First-principles data

When Hf substituting for V in VCoSi (I-4m2) (under -1% of biaxial strain in the (001) plane (on the ordered crystal's own axes), 1 in 8) is calculated with DFT-PBEsol, the a-axis length is 3.753 Å, the c-axis lattice parameter is 5.496 Å, the average nearest-neighbor distance at the 4-coordinate dopant site is 2.413 Å and the atomic volume change ΔΩ/Ω_0 is 1.656 %.